First-principles data

BN (space group F-43m, No. 216), substitutional O on the N site paired with a N vacancy, charge +1, spin 1/2, about Cs symmetry, nucleus: B with 2 N at 1.56 Å and 1 B at 1.93 Å, with the most spin; PBEsol on HSE06 geometries (remark: this charge is never the stable one); isotropic ¹¹B hyperfine coupling a 30.0 MHz; axial ¹¹B hyperfine coupling b (A∥ = a + 2b) 27.4 MHz; quadrupole coupling eQVzz/h of ¹¹B 1.47 MHz; net spin on the atom (in its Voronoi cell) 0.330 electrons